niobium indium carbide [R3m]; r²SCAN; per-atom electron population of the occupied C(2p) states 3.1; C 2p-band center vs. E_F (occupied states) -4.71 eV
Sc2OI3 [C2/m]; r²SCAN+rVV10; per-atom electron population of the occupied Sc(3d) states 1.5; scandium 3d band centre (filled states only, valence band top at zero) -3.54 eV; per-atom electron population of the occupied O(2p) states 4.9; oxygen 2p band centre (filled states only, valence band top at zero) -5.93 eV; per-atom electron population of the occupied I(5p) states 5.3; iodine 5p band centre (filled states only, valence band top at zero) -3.54 eV
Mo4Rh3Ir2 intermetallic [C2/m]; r²SCAN; per-atom electron population of the occupied Mo(4d) states 5.1; Mo 4d-band center vs. E_F (occupied states) -2.97 eV; per-atom electron population of the occupied Rh(4d) states 8.2; Rh 4d-band center vs. E_F (occupied states) -3.21 eV; per-atom electron population of the occupied Ir(5d) states 7.8; Ir 5d-band center vs. E_F (occupied states) -3.61 eV
BaNi2Ga2 intermetallic [Fddd]; r²SCAN; per-atom electron population of the occupied Ga(4p) states 2.5; Ga 4p-band center vs. E_F (occupied states) -2.45 eV
Cu2Fe5(PO4)6 [P-1]; r²SCAN+U; per-atom electron population of the occupied O(2p) states 5.1; oxygen 2p band centre (filled states only, valence band top at zero) -4.54 eV
La2Fe3Ni [R-3m]; r²SCAN; per-atom electron population of the occupied Fe(3d) states 6.7; Fe 3d-band center vs. E_F (occupied states) -2.40 eV
Zr5IrCu4 intermetallic [P4/mmm]; r²SCAN; per-atom electron population of the occupied Zr(4d) states 3.2; Zr 4d-band center vs. E_F (occupied states) -2.25 eV; per-atom electron population of the occupied Ir(5d) states 8.0; Ir 5d-band center vs. E_F (occupied states) -3.43 eV; per-atom electron population of the occupied Cu(3d) states 9.6; Cu 3d-band center vs. E_F (occupied states) -3.35 eV
calcium palladium gold antimonide Ca2Pd4AuSb3 [P-4m2]; r²SCAN; per-atom electron population of the occupied Pd(4d) states 9.4; Pd 4d-band center vs. E_F (occupied states) -3.26 eV; per-atom electron population of the occupied Au(5d) states 9.8; Au 5d-band center vs. E_F (occupied states) -4.36 eV; per-atom electron population of the occupied Sb(5s) states 1.6; Sb 5s-band center vs. E_F (occupied states) -9.92 eV
Hf3Se [I-4]; r²SCAN; per-atom electron population of the occupied Hf(5d) states 3.2; Hf 5d-band center vs. E_F (occupied states) -2.01 eV; per-atom electron population of the occupied Se(4p) states 4.2; Se 4p-band center vs. E_F (occupied states) -6.14 eV
ZrZnIn intermetallic [C2/m]; r²SCAN; per-atom electron population of the occupied In(5p) states 2.7; In 5p-band center vs. E_F (occupied states) -2.79 eV
TiIrGa intermetallic [P-62m]; r²SCAN; per-atom electron population of the occupied Ga(4p) states 2.5; Ga 4p-band center vs. E_F (occupied states) -3.67 eV
TiHg2Cd intermetallic [P4/mmm]; r²SCAN; per-atom electron population of the occupied Ti(3d) states 3.2; Ti 3d-band center vs. E_F (occupied states) -1.08 eV; per-atom electron population of the occupied Hg(5d) states 9.9; Hg 5d-band center vs. E_F (occupied states) -7.71 eV; per-atom electron population of the occupied Cd(4d) states 10; Cd 4d-band center vs. E_F (occupied states) -9.38 eV
La2FeIn8 [P4/mmm]; r²SCAN; per-atom electron population of the occupied In(5s) states 1.1; In 5s-band center vs. E_F (occupied states) -5.34 eV; per-atom electron population of the occupied In(5p) states 1.9; In 5p-band center vs. E_F (occupied states) -2.75 eV
La2Pd2SnP [P-6m2]; r²SCAN; per-atom electron population of the occupied Sn(5s) states 1.3; Sn 5s-band center vs. E_F (occupied states) -7.40 eV; per-atom electron population of the occupied Sn(5p) states 3.0; Sn 5p-band center vs. E_F (occupied states) -1.90 eV; per-atom electron population of the occupied P(3p) states 3.8; P 3p-band center vs. E_F (occupied states) -2.94 eV
Y2Au3In [Fmmm]; r²SCAN; per-atom electron population of the occupied Y(4d) states 2.1; Y 4d-band center vs. E_F (occupied states) -2.52 eV; per-atom electron population of the occupied Au(5d) states 9.6; Au 5d-band center vs. E_F (occupied states) -4.70 eV; per-atom electron population of the occupied In(5s) states 1.3; In 5s-band center vs. E_F (occupied states) -6.06 eV
Ag2AsS2 [C2/m]; r²SCAN; per-atom electron population of the occupied Ag(4d) states 9.8; Ag 4d-band center vs. E_F (occupied states) -4.05 eV; per-atom electron population of the occupied As(4s) states 1.7; As 4s-band center vs. E_F (occupied states) -11.20 eV; per-atom electron population of the occupied As(4p) states 3.1; per-atom electron population of the occupied S(3p) states 4.7